Computed values

Task: estimate the DFT-PBEsol result for Ru2Al3 in #139 (Os2Al3-type structure, in tension along [110], other stresses relaxed) (remark: past the first instability in r2SCAN).
Answer: true stress at 10% tensile strain 23.3 GPa, true stress at 12.5% tensile strain 26.7 GPa, true stress at 15% tensile strain 29.3 GPa, true stress at 17.5% tensile strain 31.2 GPa, true stress at 20% tensile strain 32.6 GPa and true stress at 22.5% tensile strain 33.5 GPa

Task: estimate the RPBE result for TiSi2 in P6222 (C40 structure, in tension along [10-10], other stresses relaxed).
Answer: true stress at 13.2% tensile strain 20.9 GPa, true stress at 13.6% tensile strain 21.0 GPa, true stress at 14.1% tensile strain 21.0 GPa, true stress at 14.5% tensile strain 20.7 GPa, true stress at 14.8% tensile strain 20.6 GPa and true stress at 15% tensile strain 20.3 GPa

Task: estimate the DFT-r2SCAN result for W5Si3 in I4/mcm (W5Si3-type structure, in tension along [100], other stresses relaxed).
Answer: true stress at 15% tensile strain 24.4 GPa, true stress at 17.5% tensile strain 24.8 GPa, true stress at 20% tensile strain 24.5 GPa, true stress at 22.5% tensile strain 24.5 GPa and true stress at 25% tensile strain 23.2 GPa

Task: estimate the RPBE result for Ru in #225 (in tension along [210], other stresses relaxed) (remark: past the first instability in r2SCAN).
Answer: true stress at 7.5% tensile strain 24.3 GPa, true stress at 10% tensile strain 29.9 GPa, true stress at 12.5% tensile strain 34.0 GPa, true stress at 15% tensile strain 36.4 GPa, true stress at 16% tensile strain 36.6 GPa and true stress at 17.5% tensile strain 36.2 GPa

Task: estimate the DFT-r2SCAN result for IrO2 in #136 (rutile-type structure, in tension along [110], other stresses relaxed).
Answer: true stress at 1% tensile strain 4.55 GPa, true stress at 2.5% tensile strain 10.7 GPa, true stress at 5% tensile strain 19.7 GPa, true stress at 7.5% tensile strain 27.0 GPa, true stress at 10% tensile strain 32.6 GPa and true stress at 12.5% tensile strain 36.8 GPa

Q: What does DFT-r2SCAN give for SrF2 in #225 (fluorite-type structure, in tension along [100], other stresses relaxed) (remark: past the first instability in r2SCAN)?
A: The true stress at 47.5% tensile strain is 34.9 GPa, the true stress at 50% tensile strain is 35.0 GPa, the true stress at 52.5% tensile strain is 34.9 GPa, the true stress at 55% tensile strain is 34.7 GPa, the true stress at 57.5% tensile strain is 34.4 GPa and the true stress at 60% tensile strain is 34.0 GPa.

Task: estimate the DFT-PBEsol result for NiAl3 in #62 (cementite-type structure, axes c < a < b, in tension along [010], other stresses relaxed) (remark: past the first instability in r2SCAN).
Answer: true stress at 12.5% tensile strain 13.7 GPa, true stress at 13.8% tensile strain 13.9 GPa, true stress at 14.4% tensile strain 13.6 GPa and true stress at 15% tensile strain 12.8 GPa

Task: estimate the RPBE result for Pd in Fm-3m (in tension along [111], other stresses relaxed).
Answer: true stress at 1% tensile strain 1.44 GPa, true stress at 2.5% tensile strain 3.54 GPa, true stress at 5% tensile strain 6.82 GPa and true stress at 7.5% tensile strain 9.84 GPa

Q: What does RPBE give for Zr in #194 (in tension along [2-1-10], other stresses relaxed)?
A: The true stress at 6.2% tensile strain is 2.97 GPa and the true stress at 7.5% tensile strain is 2.64 GPa.

Task: estimate the DFT-r2SCAN result for Ni3Al in #221 (L12 structure, in tension along [110], other stresses relaxed).
Answer: true stress at 8.4% tensile strain 12.1 GPa and true stress at 10% tensile strain 11.8 GPa

Q: What does optB88-vdW give for P in Cmce (black-phosphorus-type structure, axes a < c < b, in tension along [001], other stresses relaxed)?
A: The true stress at 30% tensile strain is 7.24 GPa, the true stress at 31.2% tensile strain is 7.20 GPa and the true stress at 32.5% tensile strain is 6.98 GPa.

Q: What does DFT-PBEsol give for an ordered alloy with Al on 1 of 16 Mo sites in Mo in Im-3m (neutral Mo15Al cell of symmetry Pm-3m, in tension along [100], other stresses relaxed)?
A: The true stress at 1% tensile strain is 3.39 GPa, the true stress at 2.5% tensile strain is 8.12 GPa, the true stress at 5% tensile strain is 15.1 GPa, the true stress at 7.5% tensile strain is 20.6 GPa, the true stress at 10% tensile strain is 24.5 GPa and the true stress at 12.5% tensile strain is 26.0 GPa.

Task: estimate the DFT-PBEsol result for NaCl in #225 (in tension along [110], other stresses relaxed).
Answer: true stress at 15% tensile strain 3.92 GPa, true stress at 17.5% tensile strain 4.31 GPa and true stress at 20% tensile strain 4.65 GPa

Task: estimate the RPBE result for an ordered alloy with Ca on 1 of 16 W sites in W in #229 (neutral W15Ca cell of symmetry Pm-3m, in tension along [100], other stresses relaxed).
Answer: true stress at 13.9% tensile strain 23.7 GPa, true stress at 15% tensile strain 23.6 GPa, true stress at 16.2% tensile strain 22.9 GPa and true stress at 17.5% tensile strain 22.6 GPa

Q: What does DFT-PBEsol give for GaSb in #216 (under a constant hydrostatic pressure of 4 GPa, in tension along [111], other stresses relaxed, stress and strain counted from the hydrostatic state)?
A: The true stress at 1% tensile strain is 1.08 GPa, the true stress at 2.5% tensile strain is 2.66 GPa, the true stress at 5% tensile strain is 5.21 GPa, the true stress at 7.5% tensile strain is 7.54 GPa, the true stress at 10% tensile strain is 9.59 GPa and the true stress at 12.5% tensile strain is 11.3 GPa.

Task: estimate the DFT-PBEsol result for LiF in #225 (in tension along [111], other stresses relaxed).
Answer: true stress at 1% tensile strain 1.44 GPa, true stress at 2.5% tensile strain 3.58 GPa, true stress at 5% tensile strain 7.09 GPa, true stress at 7.5% tensile strain 10.4 GPa, true stress at 10% tensile strain 13.7 GPa and true stress at 12.5% tensile strain 16.7 GPa

Q: What does DFT-PBEsol give for BeSe in #216 (in tension along [111], other stresses relaxed)?
A: The true stress at 15% tensile strain is 14.0 GPa, the true stress at 16.2% tensile strain is 13.6 GPa and the true stress at 17.5% tensile strain is 13.0 GPa.

Q: What does DFT-r2SCAN give for AlAs in #216 (under a constant hydrostatic tension of 2 GPa, in tension along [111], other stresses relaxed, stress and strain counted from the hydrostatic state)?
A: The true stress at 15% tensile strain is 12.8 GPa and the true stress at 17.5% tensile strain is 12.5 GPa.

Q: What does DFT-PBEsol give for RhAl in #221 (in tension along [110], other stresses relaxed) (remark: past the first instability in r2SCAN)?
A: The true stress at 25% tensile strain is 33.8 GPa, the true stress at 27.5% tensile strain is 33.5 GPa and the true stress at 30% tensile strain is 32.9 GPa.

Task: estimate the DFT-r2SCAN result for SiO2 in #92 (α-cristobalite structure, in tension along [100], other stresses relaxed).
Answer: true stress at 1% tensile strain 0.59 GPa, true stress at 2.5% tensile strain 1.38 GPa, true stress at 5% tensile strain 2.70 GPa, true stress at 6.2% tensile strain 3.38 GPa, true stress at 6.9% tensile strain 3.65 GPa and true stress at 7.5% tensile strain 4.11 GPa

Task: estimate the DFT-r2SCAN result for Mo3Si in #223 (Cr3Si-type structure, in tension along [110], other stresses relaxed).
Answer: true stress at 15% tensile strain 29.2 GPa and true stress at 17.5% tensile strain 30.4 GPa